crystal; space group; case; method; remark; result
La₂PtCuGe₂; No. 187; -; PBEsol; -; "density of states within about 0.2 eV of the Fermi level 0.667 states/eV per atom; shear modulus (Hill average) 36.57 GPa; Young's modulus (Hill average) 96.97 GPa; elastic constant C11 165.4 GPa; elastic constant C12 94.41 GPa; elastic constant C13 63.82 GPa"
Ag₂ZnSn; No. 65; -; r2SCAN; -; density of states within about 0.2 eV of the Fermi level 0.307 states/eV per atom
Ba2MoZnN; P4/mmm; -; BEEF-vdW; -; "density of states within about 0.2 eV of the Fermi level 0.838 states/eV per atom; spin polarisation near the Fermi level -27.07 %; largest spin moment on one atom 1.614 μB"
BaLaCoO₄; No. 107; -; mBEEF; -; "density of states within about 0.2 eV of the Fermi level 0.363 states/eV per atom; spin polarisation near the Fermi level -50.06 %; largest spin moment on one atom 2.283 μB"
Ti₂NiAu; No. 99; +1.2% biaxial strain in the (100) plane; SCAN; -; "density of states within about 0.2 eV of the Fermi level 0.739 states/eV per atom; mean Fermi velocity 2.945 10⁵ m/s"
Ta2Os; P-3m1; -; HSE06; -; "density of states within about 0.2 eV of the Fermi level 0.267 states/eV per atom; shear modulus (Hill average) 148.2 GPa; Young's modulus (Hill average) 378.5 GPa; elastic constant C11 470.6 GPa; elastic constant C12 175.5 GPa; elastic constant C13 198.7 GPa"
Cu₅S₂SeTe₂; No. 160; -; r2SCAN+D3(BJ)-ATM; -; density of states within about 0.2 eV of the Fermi level 0.722 states/eV per atom
C49 ZrSi₂; -; +3% uniaxial strain along [100]; MS-B86bl; -; "density of states within about 0.2 eV of the Fermi level 0.261 states/eV per atom; energy relative to the unstrained cell 8.945 meV/atom; uniaxial stress, positive in tension 5.657 GPa"
CuSi; Immm; at 5 GPa; r2SCAN+rVV10; -; "density of states within about 0.2 eV of the Fermi level 0.234 states/eV per atom; mean Fermi velocity 8.496 10⁵ m/s"
Mo2Ag2Cu; I4mm; +1.6% uniaxial strain along [001]; revTPSS; -; density of states within about 0.2 eV of the Fermi level 0.708 states/eV per atom
SnGe₆C; No. 160; -; PBEsol; -; density of states within about 0.2 eV of the Fermi level 0.063 states/eV per atom
SrHfCoAs2; I-4m2; -; r2SCAN; -; "density of states within about 0.2 eV of the Fermi level 0.380 states/eV per atom; spin polarisation near the Fermi level -75.13 %; largest spin moment on one atom 1.550 μB"
Ti6PdSn2; P-62m; -; optB88-vdW; -; density of states within about 0.2 eV of the Fermi level 1.012 states/eV per atom
V₃Ru; No. 223; on the lattice of V3Co; PBEsol; doubtful: the average over energy may be far from the value at the Fermi level itself, and can even change the other way; density of states within about 0.2 eV of the Fermi level 0.768 states/eV per atom
CuZnBi; No. 216; -; optB88-vdW; -; "density of states within about 0.2 eV of the Fermi level 0.364 states/eV per atom; mean Fermi velocity 10.08 10⁵ m/s"
Au₄Al₃; No. 139; +3.6% shear strain between [110] and [001]; PBEsol; -; "density of states within about 0.2 eV of the Fermi level 0.153 states/eV per atom; energy relative to the unstrained cell 3.164 meV/atom; shear stress 1.816 GPa"